crystal  symmetry  theory  volume per atom [Å³ per atom]
Ag2AlPd2  No. 139  r2SCAN  16
Ca2H2Te  No. 139  r2SCAN  19
HInS2  No. 31  r2SCAN  18
AsCsF6Rb2  No. 14  r2SCAN  21
CrGaV  No. 12  r2SCAN  13
Ag13Ga2  P-1  r2SCAN  17
Ca3Pt8Sb  R3m  r2SCAN  19
Au2CuTa  No. 123  r2SCAN  16